Computed values

We ran r2SCAN on the Ir-Ga-Al compound Ir₂GaAl (space group P4/mmm, tetragonal) and found that its 5d-projected electron count per Ir site in the occupied bands is 8.2, its occupied Ir 5d band center relative to the Fermi level is -4.09 eV, its 4s-projected electron count per Ga site in the occupied bands is 1.0, its occupied Ga 4s band center relative to the Fermi level is -9.22 eV, its 4p-projected electron count per Ga site in the occupied bands is 2.2 and its occupied Ga 4p band center relative to the Fermi level is -5.91 eV.

We ran r2SCAN on Sc5Ni2Te2 (space group Pnma) and found that its 3d-projected electron count per Sc site in the occupied bands is 1.9, its occupied Sc 3d band center relative to the Fermi level is -1.83 eV, its 3d-projected electron count per Ni site in the occupied bands is 8.8, its occupied Ni 3d band center relative to the Fermi level is -2.19 eV, its 5s-projected electron count per Te site in the occupied bands is 1.7 and its occupied Te 5s band center relative to the Fermi level is -12.54 eV.

We ran r2SCAN on Ca2Pt3Al5 (space group Cmc21) and found that its 5d-projected electron count per Pt site in the occupied bands is 9.1, its occupied Pt 5d band center relative to the Fermi level is -3.94 eV, its 3p-projected electron count per Al site in the occupied bands is 2.3 and its occupied Al 3p band center relative to the Fermi level is -3.29 eV.

When the cesium calcium neptunium sulfide Cs₂Ca₂NpS₆ (space group C2/m, monoclinic) is calculated with r2SCAN+rVV10, the 5p-projected electron count per Cs site in the occupied bands is 6.0, the band center ε_5p − E_VBM of occupied Cs states is -7.68 eV, the 6d-projected electron count per Np site in the occupied bands is 2.8, the 5f-projected electron count per Np site in the occupied bands is 3.9, the band center ε_5f − E_VBM of occupied Np states is -0.85 eV and the 3p-projected electron count per S site in the occupied bands is 4.8.

We ran r2SCAN+rVV10 on Na₃YSb₂Te₆ (space group C2/m, monoclinic) and found that its 5p-projected electron count per Te site in the occupied bands is 4.7 and its band center ε_5p − E_VBM of occupied Te states is -2.03 eV.

We ran r2SCAN on the Pd-In-Bi compound Pd₅InBi₂ (space group I4/mmm, tetragonal) and found that its 4d-projected electron count per Pd site in the occupied bands is 9.4, its occupied Pd 4d band center relative to the Fermi level is -2.68 eV, its 5s-projected electron count per In site in the occupied bands is 1.2, its occupied In 5s band center relative to the Fermi level is -6.07 eV, its 5p-projected electron count per In site in the occupied bands is 1.9 and its occupied In 5p band center relative to the Fermi level is -3.46 eV.

We ran r2SCAN+rVV10 on Sr2PtP (space group P21/m) and found that its 5d-projected electron count per Pt site in the occupied bands is 9.3, its occupied Pt 5d band center relative to the Fermi level is -3.41 eV, its 3p-projected electron count per P site in the occupied bands is 4.5 and its occupied P 3p band center relative to the Fermi level is -3.24 eV.

When the Zr-Zn-Ga compound Zr₂ZnGa (space group P4/mmm, tetragonal) is calculated with r2SCAN, the 4p-projected electron count per Ga site in the occupied bands is 2.6 and the occupied Ga 4p band center relative to the Fermi level is -2.53 eV.

We ran r2SCAN on the Zr-Pd-Au compound Zr₂Pd₂Au (space group Cmcm, orthorhombic) and found that its 4d-projected electron count per Zr site in the occupied bands is 3.0, its occupied Zr 4d band center relative to the Fermi level is -2.58 eV, its 4d-projected electron count per Pd site in the occupied bands is 9.2, its occupied Pd 4d band center relative to the Fermi level is -3.57 eV, its 5d-projected electron count per Au site in the occupied bands is 9.5 and its occupied Au 5d band center relative to the Fermi level is -5.26 eV.

We ran r2SCAN on the Y-Ir-Sn compound YIr₂Sn₂ (space group P4/nmm, tetragonal) and found that its 5p-projected electron count per Sn site in the occupied bands is 2.7 and its occupied Sn 5p band center relative to the Fermi level is -3.77 eV.

We ran r2SCAN on HfZr₃BN₃ (space group Pm-3m, cubic) and found that its 5d-projected electron count per Hf site in the occupied bands is 2.3, its occupied Hf 5d band center relative to the Fermi level is -4.39 eV, its 4d-projected electron count per Zr site in the occupied bands is 2.6, its occupied Zr 4d band center relative to the Fermi level is -3.81 eV, its 2p-projected electron count per B site in the occupied bands is 2.5 and its occupied B 2p band center relative to the Fermi level is -2.73 eV.

We ran r2SCAN+rVV10 on the mercury zinc telluride HgZnTe₂ (space group Cm, monoclinic) and found that its 5d-projected electron count per Hg site in the occupied bands is 10, its band center ε_5d − E_VBM of occupied Hg states is -7.02 eV, its 3d-projected electron count per Zn site in the occupied bands is 10, its band center ε_3d − E_VBM of occupied Zn states is -7.15 eV, its 5s-projected electron count per Te site in the occupied bands is 1.9 and its band center ε_5s − E_VBM of occupied Te states is -11.35 eV.

We ran r2SCAN on Rh2IrAl3 (space group P4/mmm) and found that its 4d-projected electron count per Rh site in the occupied bands is 8.5, its occupied Rh 4d band center relative to the Fermi level is -3.66 eV, its 5d-projected electron count per Ir site in the occupied bands is 8.2, its occupied Ir 5d band center relative to the Fermi level is -4.05 eV, its 3p-projected electron count per Al site in the occupied bands is 2.1 and its occupied Al 3p band center relative to the Fermi level is -5.16 eV.

When the copper iridium telluride CuIrTe₄ (space group C2/m, monoclinic) is calculated with r2SCAN+rVV10, the 5p-projected electron count per Te site in the occupied bands is 4.1 and the occupied Te 5p band center relative to the Fermi level is -3.56 eV.

When the La-Ir-Zn compound LaIr₄Zn (space group P-6m2, hexagonal) is calculated with r2SCAN, the 3d-projected electron count per Zn site in the occupied bands is 9.9 and the occupied Zn 3d band center relative to the Fermi level is -7.54 eV.

When Ba2LuNbO6 (space group Fm-3m) is calculated with r2SCAN, the 4d-projected electron count per Nb site in the occupied bands is 2.6, the band center ε_4d − E_VBM of occupied Nb states is -3.33 eV, the 2p-projected electron count per O site in the occupied bands is 5.1 and the band center ε_2p − E_VBM of occupied O states is -1.80 eV.